First-principles data

* a free-standing (010) film of 6 cation layers cut from non-polar orthorhombic (Pbcn) Hf0.5Zr0.5O2, indexed on a 4.9 × 5.7 × 5.2 Å cell, Hf and Zr in alternate planes, with 1 H2O taken up on each face per 26 Å² cell: HSE06 on r2SCAN+rVV10 geometries (remark: not checked against measurements; it may have no barrier to the lower form; sensitive to the arrangement of H; only metastable) abs. face-to-face vacuum-level offset 0.52 eV
* (001) slab in vacuum with 6 cation layers cleaved from bulk α-PbO$_2$-type TiO$_2$ (space group Pbcn), indexed with a = 4.5 Å, b = 5.5 Å, c = 4.9 Å, (2×1) slab, each surface with 5 adsorbed H$_2$O per 50 Å²: LDA on r2SCAN+rVV10 geometries (remark: not checked against measurements; some molecules are loosely bound and turn easily; sensitive to the arrangement of H) abs. face-to-face vacuum-level offset 0.01 eV
* (110) slab in vacuum with 4 cation layers cleaved from bulk α-PbO$_2$-type GeO$_2$ (space group Pbcn), Miller indices referred to a 4.3 × 5.3 × 4.8 Å cell, 2 H$_2$O adsorbed per 33 Å² surface cell on each side: PBEsol on r2SCAN+rVV10 geometries (remark: not checked against measurements; sensitive to the arrangement of H) abs. face-to-face vacuum-level offset 0.00 eV
* zb-ZnO (F-43m) (110) free-standing film of 10 cation layers, indexed with a = 4.5 Å, b = 4.5 Å, c = 4.5 Å, (2×2) slab, each surface with 6 adsorbed H$_2$O per 58 Å²: PBEsol on r2SCAN+rVV10 geometries (remark: not checked against measurements; sensitive to the arrangement of H) abs. face-to-face vacuum-level offset 0.01 eV